DFT results

According to PBE+U, La2Ag2V3O10 (I4/mmm) has a largest atomic spin magnetic moment of 1.020 μB.

According to DFT (PBEsol), Ni4TiSnO8 (F-43m) (remark: not the ground state) has a largest atomic spin magnetic moment of 1.507 μB.

At the PBE+U level, Na6FeB4O10 (P-1, #2) shows a largest atomic spin magnetic moment of 3.740 μB.

At the DFT (PBEsol) level, MnCoSn2O6 (R3) (+3% biaxial strain in the (0001) plane) (remark: not the ground state) shows a largest atomic spin magnetic moment of 4.036 μB.